- HfSiO4 in I41/amd, Si on Hf's site next to a vacancy of Hf, charge -4, C2 symmetry, local vibrational mode: the 3rd highest of 3 found about its light atoms, in a phonon gap: RPBE at r2SCAN's lattice (remark: its lab check passed, but had no case like this) harm. freq. 728 cm^-1
- single Sn atom adsorbed on clean InAs(110): transition-state theory on HSE06//r2SCAN+rVV10 with r2SCAN+rVV10's prefactor (remark: the same calculation in r2SCAN+rVV10 missed its lab check on barriers; the adatom is metastable, as it's lower once it enters or rearranges the surface) hop frequency per pathway in the second easiest direction at 25 °C 0.029 s⁻¹, hop frequency per pathway in the second easiest direction at 100 °C 17 s⁻¹, hop frequency per pathway in the second easiest direction at 250 °C 23000 s⁻¹, hop frequency per pathway in the second easiest direction at 400 °C 1.3e+06 s⁻¹
- the aqueous equilibrium [Ce(H2O)8]³⁺ + CHO2⁻ ⇌ [Ce(CHO2)(H2O)7]²⁺ + H2O, ligand, in any protonation state: formate: LC-ωPBE-D3(BJ)/SMD//B3LYP-D4 with no outer waters (remark: the same calculation in ωB97M-V/SMD missed its lab check; the method's mean absolute error on like measurements is 10.4 log units) log10 K_assoc at T = 25 °C 5.6
- bare (0001) surface of α-Al2O3, band of the Al-O stretch of O bonded to Al and Hf (one mode per cell) at the reacting site after the step HfCl3* → HfCl2* + Cl* (earlier: HfCl4 dissociates at its bond to Cl), 1.4 nm² per periodic cell: r2SCAN+rVV10 (remark: other bonds also changed, which the equation doesn't show; the product may have lower forms; less sure, as it couples to atoms that were held) fraction of the band's vibrational character from the assigned motion 62 %
- the reaction H2O* → OH* + H* on Rh(111) precovered with 1.9 (EtCp) per nm², 1.57 nm² cell: rev-vdW-DF2 (remark: this method missed its lab check on clean surfaces' barriers; it binds differently on the clean surface; the clean surface's cell may differ in width) ΔΔE_TS (covered − clean, each vs. gas phase) -0.11 eV
- zinc blende GaP, antisite P on the Ga sublattice, total spin moment of 0 μB in the +2 charge state and 1 μB in the +1 charge state: HSE06 (remark: such values missed their lab check) Franck–Condon shift dFC in charge state +2, from the geometry of charge state +1 0.51 eV, SHR in charge state +2, from the geometry of charge state +1 18, effective phonon energy ħΩ in charge state +2, along the +2/+1 configuration coordinate 27 meV, Franck–Condon shift dFC in charge state +1, from the geometry of charge state +2 0.30 eV, SHR in charge state +1, from the geometry of charge state +2 15, effective phonon energy ħΩ in charge state +1, along the +2/+1 configuration coordinate 19 meV
- O adsorbed on clean GaAs(110), coverage 8.9 nm⁻², reaction O(g) → O(surface), 1.35 nm² slab cell: RPBE//r2SCAN+rVV10 (remark: r2SCAN+rVV10 missed its lab check on metals; a rebuilt layer, which a real surface needn't reach) average reaction energy from zero to this coverage -5.00 eV
- amorphous phase of GeSe, reaction Ge-Se + HF → Ge-F + H-Se of one molecule with one Ge-Se bond, single representative bond, d(Ge–Se) = 2.4 Å, ∠Ge–Se–Ge = 96°, attacked Ge bonded to 2 Se + 2 Ge, leaving Se to 2 Ge: transition-state theory on r2SCAN+rVV10 (remark: not checked against measurements; a learned potential made the glass; may be several orders of magnitude too high; the attacked bond doesn't fully break; no tunnelling or back reaction) intrinsic rate constant at 25 °C with the molecule in place at the bond (log10 of the value in s⁻¹) -9.5, decadic logarithm of the rate in s⁻¹, normalised per bond, with the dissolved molecules in equilibrium with 1 bar of gas at 25 °C -10.4
- CMo2 in Pbcn, orthorhombic, ζ-Fe2N-type structure (a < c < b), uniaxial tension along [001], other stresses relaxed: PBEsol (remark: past the first instability in r2SCAN) σ_true at 15% tensile strain 37.2 GPa, σ_true at 17.5% tensile strain 38.5 GPa, σ_true at 20% tensile strain 39.2 GPa, σ_true at 22.5% tensile strain 39.5 GPa, σ_true at 25% tensile strain 39.1 GPa, σ_true at 27.5% tensile strain 37.7 GPa
- SiH2I2 adsorbed on Cl-precovered (9.2 nm⁻²) Si-terminated TaSi2(10-12), slab cell with a surface area of 1.53 nm²: optB88-vdW//rev-vdW-DF2 (remark: the same calculation in rev-vdW-DF2 missed its lab check on clean surfaces; the surface itself rearranges; the layer rearranges into a lower form than its reference; it may split as it lands; may include a further rebuilding of the surface; the layer is metastable) adsorption energy (negative values indicate binding) -0.48 eV
- gas-phase ion-pair formation e⁻ + ScCl3(NMe3) → ScCl2(NMe3)⁺ + Cl⁻ + e⁻: B2GP-PLYP-D3(BJ)//ωB97X-D3(BJ) (remark: not checked against measurements) thermodynamic energy threshold E_thr at 0 K 7.79 eV
- gas-phase protolysis Ni(CH2CHCH2)Cp + CH3CH(CH3)OH → Ni(CH3CH(CH3)O)Cp + CH3CHCH2: PW6B95-D3(BJ)//ωB97X-D3(BJ) (remark: the same calculation in ωB97M-V missed its lab check on activation energies; spin-contaminated) ΔH‡(298 K) relative to separated reactants on the singlet surface 69.7 kJ mol⁻¹
- low quartz (O2Si), H–Ge complex (H(i)–Ge(Si)), total spin moment of 0 μB in the +1 charge state and 1 μB in the 0 charge state: HSE06 (remark: it has rearranged away from the named sites; one charge is never the lowest (negative U)) mass-weighted atomic displacement between the relaxed +1 and 0 charge states 9.25 amu^½ Å, maximum ionic displacement between the +1 and 0 charge states 0.96 Å
- Mg at the coincidence boundary between Mo (110) and hexagonal wurtzite AlN (000-1) terminated by N, solute on the most open Mo site, one per 0.84 nm², 6:5 cell match, 19.5° rotation, AlN strain 1.4% and -0.6%: r²SCAN (remark: not checked against measurements; an idealized interface, with no sites tried inside the AlN) segregation energy ΔE_seg from a bulk Mo substitutional site (negative if bound) 0.06 eV
- β-Ga2O3 in C2/m, Cr on Ga's site, charge +3, on the Ga site with 4 O at 1.84 to 1.87 Å, atom: O with 1 Cr at 1.64 Å and 1 Ga at 2.25 Å, 1.6 Å from the defect: r²SCAN ground-state Bader charge of O -0.89 e
- VN in P-6m2, Na migration by the vacancy mechanism, on V's site, paired with a vacancy of V: optB86b-vdW on r2SCAN geometries (remark: the same calculation in r2SCAN missed its lab check; a structure wasn't relaxed in its final electronic state) activation energy of diffusion at a fixed vacancy concentration 2.06 eV
- Si(100)-(2×1):F with one F per dimer Si atom, one impact of a neutral 75 eV Ar atom, impinging normally, impact parameters 1.31 Å (Si, 2.5 Å below the top) and 0.63 Å (Si, 3.9 Å below the top), slab 0 K: r2SCAN molecular dynamics (remark: one trajectory, not a mean) smallest projectile–F internuclear distance during the collision 2.12 Å, smallest projectile–Si internuclear distance during the collision 1.30 Å, peak recoil kinetic energy of any single Si atom in the slab 50.60 eV, peak recoil kinetic energy of any single F atom in the slab 0.31 eV
- wurtzite ZnO doped with Al (8.33% of cation sites), charge-compensated by cation vacancies (4.17% of cation sites), zero pressure, single Zn42Al4O48 SQS realization, lowest switching path found with all atoms free to move independently, 48 f.u.: PBEsol (remark: not checked against measurements) switching barrier Eb 43.3 meV per formula unit
- additional N atom in a-Ti35Al15N50, averaged over structural models: r²SCAN (remark: not checked against measurements; an unconverged hop may be higher; exchange with the host's own atoms wasn't searched, and may be easier; a learned potential made the glass) quantum zero-point correction to the permeation activation energy from molecular N2 gas 0.00 eV, ZPE contribution to the diffusion activation energy -0.02 eV
- amorphous Ga-Zn mixed oxide with a molar Ga-to-Zn ratio of 1:1, Ga atom (neighbours O at 1.81, 1.83 and 1.94 Å; H at 1.61 Å; nearest metal Ga at 3.05 Å; 1.61 Å from the defect) at an O vacancy holding two H (charge 0; as two H on metals; the missing O was bonded to 1 Ga and 2 Zn; nearest metals Ga at 1.8 Å, Zn at 2.0 Å, Zn at 2.1 Å, Zn at 2.8 Å and Zn at 3.7 Å): LAK ΔSCF on r2SCAN geometries (remark: not checked against measurements; a learned potential made the glass) Ga 2p core-level binding energy shift relative to the Ga average in the defect-free film 0.27 eV
- amorphous Ga-Zn mixed oxide with a molar Ga-to-Zn ratio of 1:5, O atom (bonded to 4 Zn at 1.86 to 2.06 Å), melt-quench model no. 4, without defects: r²SCAN (remark: such values missed their lab check; a learned potential made the glass) ¹⁷O quadrupolar coupling constant C_Q 2.12 MHz, quadrupolar asymmetry 0.61
- a-Si:H supercell of composition H12Si108 (hydrogen atomic fraction 10%), reaction Si-H + H2S → Si-SH + H2 of one molecule with one Si-H bond, at one typical 1.49 Å bond, attacked Si bonded to 1 H and 3 Si, leaving H bonded to 1 Si: r2SCAN+rVV10 (remark: a learned potential made the glass; some cells of the glass have a lower form) reaction zero-point correction ΔZPE (vs. free gas and empty glass, by-product outgassed) -0.07 eV
- lone S atom on free-standing 2D h-BN with a 6-atom ring vacancy, the pore rim of 6 atoms each carrying one H: HSE06-D3(BJ) on r2SCAN+rVV10 geometries (remark: barely checked against measurements; a lower state that displaces an atom of the sheet isn't counted) binding energy Eb at the lowest-energy site (with respect to the isolated atom, positive for binding) 1.12 eV, deepest-site energy with respect to the adsorbed atom on the undefected layer -0.34 eV
- hydroxylated MgO(111) surface with 13.1 bridging OH groups per nm², Zr atom (bonded to 4 Cl, and to 3 O of the surface) of intact adsorbed ZrCl4, 1.09 nm⁻² coverage: r2SCAN ΔSCF on r2SCAN+rVV10 geometries (remark: its lab check passed, but had no case like this; its calibration, in a metal, may not carry over; less sure for a transition metal in a compound) Zr 3d5/2 BE (vs. E_vac of the adsorbate-free surface, one-point calibration to experiment) 185.01 eV